DFT results

gadolinium aluminum carbide GdAl3C3 (P63/mmc), neutral vacancy on the carbon sublattice (V_C) (3-fold site), 42-atom cell
functional: r2SCAN
density of states within about 0.4 eV of the Fermi energy: 0.105 states/eV per atom
degree of spin polarisation around EF: 19.89 %
net spin magnetisation per cell: 43.52 Bohr magnetons
maximum spin magnetic moment on a single atom: 7.066 Bohr magnetons

Cu3AsSe4 (I-42m)
functional: PBEsol+D3+SOC
remark: doubtful: the average over energy may be far from the value at the Fermi level itself, and can even change the other way
density of states within about 0.4 eV of the Fermi energy: 0.377 states/eV per atom

intermetallic AgCu3Zn4 (P4/mmm), cadmium dopant on a copper site (Cd_Cu) (site 3 of 3), 1 in 12
functional: r2SCAN+D3(BJ)-ATM
density of states within about 0.4 eV of the Fermi energy: 0.241 states/eV per atom

TiO (Pm), N substituting for O (site 1 of 9), 1 in 18
functional: HSE06
density of states within about 0.4 eV of the Fermi energy: 0.082 states/eV per atom

Nb3W9S16Cl2Te6 (Cm), far pair
functional: HISS
density of states within about 0.4 eV of the Fermi energy: 0.166 states/eV per atom

magnesium scandium zirconium oxide MgSc2ZrO (P2/m), selenium dopant on an oxygen site (Se_O), 1 in 6
functional: BEEF-vdW
density of states within about 0.4 eV of the Fermi energy: 0.720 states/eV per atom

WRuO4 (Cmmm), neutral Ru-on-W antisite, 24-atom cell
functional: revTPSS
density of states within about 0.4 eV of the Fermi energy: 0.469 states/eV per atom

hafnium ruthenium iron carbide HfRu2FeC (C2/m)
functional: vdW-DF2
density of states within about 0.4 eV of the Fermi energy: 0.495 states/eV per atom